First-principles data

| Crystal | System | Functional | Remark | Result |
|---|---|---|---|---|
| bare Cu(111) surface | reaction [C6H6N]* + HfCp2Me2 → Me* + [C6H6N]Hf(C5H5)2Me (HfCp2Me2 = bis(cyclopentadienyl)dimethylhafnium) at a full inhibitor layer of aniline (bound by aniline → C6H6N* + ½ H2; 5.4 per nm²), less one molecule per cell,, A = 1.48 nm², P = 10 Pa | transition-state theory on optB88-vdW//r²SCAN+rVV10 | not checked against measurements; a surface atom is drawn up, over an unknown barrier; an inhibitor lifts off the surface, over an unknown barrier; from a constrained structure, not a true saddle; with estimated vibrations | Arrhenius activation energy at 250 °C, relative to the adsorbed state 1.40 eV; decadic logarithm of the rate coefficient in s⁻¹ for reaction out of the adsorbed state at 250 °C -1.4; log10 of the reverse rate constant in s⁻¹ at 250 °C 5.8; log10 of the reaction probability at 250 °C -13.4 |
| hydroxylated monoclinic ZrO2(-111), with 4.5 bridging OH per nm², carrying the product of O-H* + MoO2Br2 → O-MoO2Br* + HBr | reaction MoO2Br* + H2 → MoHO2* + HBr, A = 1.33 nm², P = 10 Pa | transition-state theory on optB88-vdW//r²SCAN+rVV10 | not checked against measurements; the adsorbed and transition states count from slightly different forms of the surface; the reference surface relaxed to a lower form | Arrhenius activation energy at 250 °C, relative to the adsorbed state 1.66 eV; decadic logarithm of the rate coefficient in s⁻¹ for reaction out of the adsorbed state at 250 °C -4.6 |
| a-Si3N4 with 4.3 NH2/nm² and 4.3 NH/nm² | reaction N-H* + Y(MeCp)3 → N-Y(MeCp)2* + MeCpH (Y(MeCp)3 = tris(methylcyclopentadienyl)yttrium), A = 1.16 nm², P = 10 Pa | transition-state theory on HSE06-D3(BJ)//r²SCAN+rVV10 | r2SCAN+rVV10 missed its lab check on sticking probabilities; its edge-sharing tetrahedra may be unusually reactive; one patch of a glass that a learned potential made; the reference surface relaxed to a lower form; the slab has a lower form | Arrhenius activation energy at 250 °C, relative to the adsorbed state 1.13 eV; decadic logarithm of the rate coefficient in s⁻¹ for reaction out of the adsorbed state at 250 °C 2.2; log10 of the reverse rate constant in s⁻¹ at 250 °C 7.0; log10 of the reaction probability at 250 °C -2.9 |
| clean TiN(100) surface | reaction Ru(tmm)(CO)3 → Ru(tmm)(CO)2* + CO* (Ru(tmm)(CO)3 = tricarbonyl(trimethylenemethane)ruthenium) at a full inhibitor layer of 1-octanethiol (bound by OctSH → C8H17S* + ½ H2; 5.6 per nm²), A = 1.78 nm², P = 10 Pa | transition-state theory on rev-vdW-DF2//r²SCAN+rVV10 | not checked against measurements; from a constrained structure, not a true saddle; with estimated vibrations | Arrhenius activation energy at 250 °C, relative to the adsorbed state 6.85 eV; decadic logarithm of the rate coefficient in s⁻¹ for reaction out of the adsorbed state at 250 °C -54.7; log10 of the reaction probability at 250 °C -70.9 |
| bare W(110) surface | reaction MoO2(acac)2 → MoO(acac)2* + O* (MoO2(acac)2 = bis(acetylacetonato)dioxomolybdenum) at a full inhibitor layer of acetic acid (bound by AcOH → C2H3O2* + ½ H2; 7.4 per nm²), less one molecule per cell,, A = 1.48 nm², P = 10 Pa | transition-state theory on r²SCAN+rVV10 | not checked against measurements; from a constrained structure, not a true saddle; its electronic state is in doubt; the inhibitors move aside, over an unknown barrier; with estimated vibrations | Arrhenius activation energy at 250 °C, relative to the adsorbed state 1.09 eV; log₁₀ of the Arrhenius prefactor for the surface reaction starting from the adsorbed state, in s⁻¹, at 250 °C 9.1; decadic logarithm of the rate coefficient in s⁻¹ for reaction out of the adsorbed state at 250 °C -1.4; log10 of the reverse rate constant in s⁻¹ at 250 °C -2.1; log10 of the forward rate per site in s⁻¹ at 250 °C, ignoring the reverse reaction -9.4 |
| non-crystalline HfO2 with 6.7 surface OH groups per square nanometer | reaction [C7H8N]* + HfCl4 → Cl* + [C7H8N]HfCl3 at a full inhibitor layer of p-toluidine (bound by toluidine + OH* → C7H8N* + H2O; 4.2 per nm²), A = 1.19 nm², P = 10 Pa | transition-state theory on rev-vdW-DF2//r²SCAN+rVV10 | not checked against measurements; an unconfirmed saddle; one patch of a glass that a learned potential made; with estimated vibrations | Arrhenius activation energy at 250 °C, relative to the adsorbed state 1.29 eV; decadic logarithm of the rate coefficient in s⁻¹ for reaction out of the adsorbed state at 250 °C -1.4; log10 of the reverse rate constant in s⁻¹ at 250 °C 3.0; log10 of the reaction probability at 250 °C -15.6 |
| methylated amorphous SiO2 (a model of SiOCH), with 2.8 Si-CH3 and 1.4 OH per nm², carrying the product of O-H* + Ru(EtCp)(NC4H4) → O-Ru(EtCp)* + pyrrole | reaction Ru(EtCp)* + H2 → RuH* + EtCpH, 1.45 nm² cell, gas at 10 Pa | transition-state theory on HSE06-D3(BJ)//r²SCAN+rVV10 | not checked against measurements; from a constrained structure, not a true saddle; one patch of a glass that a learned potential made; the adsorbed and transition states count from slightly different forms of the surface; the reference surface relaxed to a lower form; the slab may have a lower form; with estimated vibrations | Arrhenius activation energy at 250 °C, relative to the adsorbed state 1.13 eV; decadic logarithm of the rate coefficient in s⁻¹ for reaction out of the adsorbed state at 250 °C 2.1 |
| OH-terminated wurtzite ZnO(0001) with a bridging hydroxyl density of 5.6 nm⁻² | reaction O-[C3H9Si]* + MoCl5 → O-MoCl4* + [C3H9Si]Cl at a full inhibitor layer of (dimethylamino)trimethylsilane (bound by SiMe3(NMe2) + H* → SiC3H9* + C2H7N; 2.8 per nm²), A = 1.44 nm², P = 10 Pa | transition-state theory on HSE06-D3(BJ)//r²SCAN+rVV10 | not checked against measurements; a surface atom is drawn up, over an unknown barrier; from a constrained structure, not a true saddle; its electronic state is in doubt; may be too low, as electrons probably enter the slab's coarsely sampled conduction band; other bonds change too; the polar slab has an unscreened field; the top may be a constrained point on the way into the layer; with estimated vibrations | Arrhenius activation energy at 400 °C, relative to the adsorbed state 1.66 eV; decadic logarithm of the rate coefficient in s⁻¹ for reaction out of the adsorbed state at 400 °C -1.1; log10 of the reverse rate constant in s⁻¹ at 400 °C -15.6; log10 of the reaction probability at 400 °C -16.0 |
| bare TiC(100) | reaction Ru(tmm)(CO)3 → Ru(tmm)(CO)2* + CO* (Ru(tmm)(CO)3 = tricarbonyl(trimethylenemethane)ruthenium) at a full inhibitor layer of butanethiol (bound by BuSH → C4H9S* + H*; 2.5 per nm²), 1.21 nm² cell, gas at 10 Pa | transition-state theory on rev-vdW-DF2//r²SCAN+rVV10 | not checked against measurements; an unconfirmed saddle; with estimated vibrations | Arrhenius activation energy at 250 °C, relative to the adsorbed state 0.74 eV; decadic logarithm of the rate coefficient in s⁻¹ for reaction out of the adsorbed state at 250 °C 3.6; log10 of the reverse rate constant in s⁻¹ at 250 °C 6.9; log10 of the forward rate per site in s⁻¹ at 250 °C, ignoring the reverse reaction -5.8 |
| Mo(110) with a (2×1) overlayer of 0.5 ML O in threefold hollow sites | reaction Hf(NEtMe)4 → C12H31HfN4* + H* (by C-H scission, on the surface's metal atoms; Hf(NEtMe)4 = tetrakis(ethylmethylamido)hafnium), A = 1.12 nm², P = 10 Pa | transition-state theory on r²SCAN+rVV10 | this method missed its lab check on sticking probabilities; crowded by its periodic images; other bonds change too; with estimated vibrations | Arrhenius activation energy at 250 °C, relative to the adsorbed state 0.35 eV; log₁₀ of the Arrhenius prefactor for the surface reaction starting from the adsorbed state, in s⁻¹, at 250 °C 13.7; decadic logarithm of the rate coefficient in s⁻¹ for reaction out of the adsorbed state at 250 °C 10.3; log10 of the reverse rate constant in s⁻¹ at 250 °C 11.4; log10 of the reaction probability at 250 °C 0.0 |
| bare Ru(0001) | reaction CoCp2 → C10H9Co* + H* (by C-H scission; CoCp2 = bis(cyclopentadienyl)cobalt) at a full inhibitor layer of aniline (bound by aniline → C6H6N* + ½ H2; 1.9 per nm²), 1.57 nm² cell, gas at 10 Pa | transition-state theory on rev-vdW-DF2//r²SCAN+rVV10 | not checked against measurements; with estimated vibrations | Arrhenius activation energy at 250 °C, relative to the adsorbed state 0.08 eV; decadic logarithm of the rate coefficient in s⁻¹ for reaction out of the adsorbed state at 250 °C 10.9; log10 of the reverse rate constant in s⁻¹ at 250 °C 6.4; log10 of the reaction probability at 250 °C 0.0 |
| amorphous MoO3 with 4.1 OH per nm² (a model of molybdenum's native oxide) | reaction C2H5O* + H2O → EtOH + OH* at a full inhibitor layer of ethanol (bound by EtOH + OH* → C2H5O* + H2O; 3.4 per nm²), 1.46 nm² cell, gas at 10 Pa | transition-state theory on ωB97M-V//r²SCAN+rVV10 | r2SCAN+rVV10 missed its lab check on layers' densities and losses; one patch of a glass that a learned potential made | Arrhenius activation energy at 250 °C, relative to the adsorbed state 0.72 eV; decadic logarithm of the rate coefficient in s⁻¹ for reaction out of the adsorbed state at 250 °C 5.2; log10 of the reaction probability at 250 °C -8.4 |
| bare Co(0001) surface | reaction Ru(tmm)(CO)3 → C7H5O3Ru* + H* (by C-H scission; Ru(tmm)(CO)3 = tricarbonyl(trimethylenemethane)ruthenium) at a full inhibitor layer of butylphosphonic acid (bound by BuPO3H2 → PC4H10O3* + ½ H2; 5.4 per nm²), less one molecule per cell,, A = 1.47 nm², P = 10 Pa | transition-state theory on r²SCAN+rVV10 | not checked against measurements; an unconfirmed saddle; the inhibitors move aside, over an unknown barrier; the top may be a constrained point on the way into the layer; with estimated vibrations | Arrhenius activation energy at 250 °C, relative to the adsorbed state 2.06 eV; log₁₀ of the Arrhenius prefactor for the surface reaction starting from the adsorbed state, in s⁻¹, at 250 °C 12.2; decadic logarithm of the rate coefficient in s⁻¹ for reaction out of the adsorbed state at 250 °C -7.7; log10 of the reverse rate constant in s⁻¹ at 250 °C 11.2; log10 of the reaction probability at 250 °C -21.0 |
| amorphous Al2O3 slab terminated by 7.2 F per nm² | reaction [C6H6N]H* + Hf(NMe2)4 → [C6H6N]Hf(NMe2)3* + HNMe2 (Hf(NMe2)4 = tetrakis(dimethylamido)hafnium) at a full inhibitor layer of aniline (bound by aniline → aniline*; 0.9 per nm²), A = 1.11 nm², P = 10 Pa | transition-state theory on HSE06-D3(BJ)//r²SCAN+rVV10 | not checked against measurements; an unconfirmed saddle; one patch of a glass that a learned potential made; the slab has a lower form; with estimated vibrations | Arrhenius activation energy at 250 °C, relative to the adsorbed state 0.54 eV; decadic logarithm of the rate coefficient in s⁻¹ for reaction out of the adsorbed state at 250 °C 7.9; log10 of the reverse rate constant in s⁻¹ at 250 °C 7.8; log10 of the reaction probability at 250 °C -0.1 |
| H-capped germanium (100)-(2×1) surface, one H on each atom of the dimers | reaction Ge-H* + Hf(NMe2)4 → Ge-Hf(NMe2)3* + HNMe2 (Hf(NMe2)4 = tetrakis(dimethylamido)hafnium), A = 1.28 nm², P = 10 Pa | transition-state theory on optB88-vdW//r²SCAN+rVV10 | r2SCAN+rVV10 missed its lab check on sticking probabilities | Arrhenius activation energy at 250 °C, relative to the adsorbed state 0.25 eV; decadic logarithm of the rate coefficient in s⁻¹ for reaction out of the adsorbed state at 250 °C 10.2; log10 of the reverse rate constant in s⁻¹ at 250 °C 11.3; log10 of the reaction probability at 250 °C -1.6 |
| OH-terminated a-WO3 (4.1 OH/nm²) as a model for tungsten native oxide | reaction Mo(cht)(CO)3 → Mo(cht)(CO)2* + CO (Mo(cht)(CO)3 = tricarbonyl(cycloheptatriene)molybdenum), A = 1.46 nm², P = 10 Pa | transition-state theory on rev-vdW-DF2//r²SCAN+rVV10 | this method missed its lab check on sticking probabilities; a structure isn't fully relaxed; one patch of a glass that a learned potential made; the path was followed in a higher electronic state | Arrhenius activation energy at 250 °C, relative to the adsorbed state 1.73 eV; decadic logarithm of the rate coefficient in s⁻¹ for reaction out of the adsorbed state at 250 °C -3.0; log10 of the reverse rate constant in s⁻¹ at 250 °C 9.2; log10 of the reaction probability at 250 °C -14.6 |
| hydroxylated rutile SnO2(110) carrying 4.7 terminal OH per nm² and 4.7 bridging OH per nm² | reaction O-H* + Ru(tmm)(CO)3 → O-Ru(CO)3(tmm·H)* (Ru(tmm)(CO)3 = tricarbonyl(trimethylenemethane)ruthenium) at a full inhibitor layer of (dimethylamino)trimethylsilane (bound by SiMe3(NMe2) + H* → SiC3H9* + C2H7N; 2.3 per nm²), less one molecule per cell,, A = 1.29 nm², P = 10 Pa | transition-state theory on optB88-vdW//r²SCAN+rVV10 | not checked against measurements; sensitive to the slab's thickness; with estimated vibrations | Arrhenius activation energy at 250 °C, relative to the adsorbed state 1.24 eV; decadic logarithm of the rate coefficient in s⁻¹ for reaction out of the adsorbed state at 250 °C 0.8; log10 of the reverse rate constant in s⁻¹ at 250 °C 2.0; log10 of the forward rate per site in s⁻¹ at 250 °C, ignoring the reverse reaction -5.2 |
| Co native oxide surface model: wurtzite CoO(0001), 5.7 OH/nm², all bridging | reaction HfCl4 → HfCl3* + Cl* at a full inhibitor layer of (dimethylamino)trimethylsilane (bound by SiMe3(NMe2) + H* → SiC3H9* + C2H7N; 2.8 per nm²), less one molecule per cell,, A = 1.40 nm², P = 10 Pa | transition-state theory on optB88-vdW//r²SCAN+rVV10 | not checked against measurements; this method nearly closes the oxide's gap; with estimated vibrations | Arrhenius activation energy at 250 °C, relative to the adsorbed state 0.27 eV; decadic logarithm of the rate coefficient in s⁻¹ for reaction out of the adsorbed state at 250 °C 10.5; log10 of the reverse rate constant in s⁻¹ at 250 °C 9.5; log10 of the forward rate per site in s⁻¹ at 250 °C, ignoring the reverse reaction 4.1 |
| Si(100)-(2×1):NH2,H (one pair per dimer, NH2 confined to one side of the dimer row) | reaction MoOCl4 → MoCl4* + O*, A = 1.18 nm², P = 10 Pa | transition-state theory on optB88-vdW//r²SCAN+rVV10 | r2SCAN+rVV10 missed its lab check on sticking probabilities; an electron probably moves on adsorption; with estimated vibrations | Arrhenius activation energy at 250 °C, relative to the adsorbed state 0.92 eV; decadic logarithm of the rate coefficient in s⁻¹ for reaction out of the adsorbed state at 250 °C 5.0 |
| Cu2O(100) with 5.6 bridging OH per nm² (a model of copper's native oxide), carrying the product of Ru(cymene)(chd) → C16H21Ru* + H* (by C-H scission, and then H2O leaves to the gas, taking the surface's OH with it) | reaction Ru(cymene)(C6H7)* + H2 → Ru(C6H7)(H2)* + cymene (with the co-reactant's H-H bond parted), A = 1.43 nm², P = 10 Pa | transition-state theory on HSE06-D3(BJ)//r²SCAN+rVV10 | not checked against measurements; a lower path may exist; crowded by its periodic images; from a constrained structure, not a true saddle; the precursor's own reaction is doubtful; with estimated vibrations | Arrhenius activation energy at 250 °C, relative to the adsorbed state 1.70 eV; decadic logarithm of the rate coefficient in s⁻¹ for reaction out of the adsorbed state at 250 °C -3.9 |
| bare TiSi2 (C54) (001) | reaction C2H5O* + H2O → EtOH + OH* at a full inhibitor layer of ethanol (bound by EtOH → C2H5O* + H*; 5.1 per nm²), A = 1.57 nm², P = 10 Pa | transition-state theory on rev-vdW-DF2//r²SCAN+rVV10 | r2SCAN+rVV10 missed its lab check on layers' densities and losses; a barrierless path may exist; the reference surface relaxed to a lower form; the saddle may be that of another motion; the slab has a lower form; the surface rearranged as it relaxed | Arrhenius activation energy at 250 °C, relative to the adsorbed state 0.16 eV; decadic logarithm of the rate coefficient in s⁻¹ for reaction out of the adsorbed state at 250 °C 10.5; log10 of the reaction probability at 250 °C -4.5 |
| Si0.5Ge0.5(100)-(2×1), with one H on each dimer atom | reaction Ge-H* + Hf(NEtMe)4 → Ge-Hf(NEtMe)3* + HNEtMe (Hf(NEtMe)4 = tetrakis(ethylmethylamido)hafnium), 1.22 nm² cell, gas at 10 Pa | transition-state theory on HSE06-D3(BJ)//r²SCAN+rVV10 | r2SCAN+rVV10 missed its lab check on sticking probabilities; crowded by its periodic images; one random arrangement of the alloy | Arrhenius activation energy at 250 °C, relative to the adsorbed state 0.35 eV; decadic logarithm of the rate coefficient in s⁻¹ for reaction out of the adsorbed state at 250 °C 9.7; log10 of the reverse rate constant in s⁻¹ at 250 °C 11.1; log10 of the reaction probability at 250 °C -0.8 |
| 4H-SiC(0001), with one H on each top Si atom | reaction Si-H* + Hf(MeCp)2Me(OMe) → Si-Hf(MeCp)2(OMe)* + CH4 (Hf(MeCp)2Me(OMe) = methoxo(methyl)bis(methylcyclopentadienyl)hafnium), 0.98 nm² cell, gas at 10 Pa | transition-state theory on rev-vdW-DF2//r²SCAN+rVV10 | this method missed its lab check on sticking probabilities; a lower path may exist; on the hexagonally stacked one of this polytype's two terraces | Arrhenius activation energy at 250 °C, relative to the adsorbed state 2.26 eV; decadic logarithm of the rate coefficient in s⁻¹ for reaction out of the adsorbed state at 250 °C -10.1; log10 of the reverse rate constant in s⁻¹ at 250 °C -2.4; log10 of the reaction probability at 250 °C -23.4 |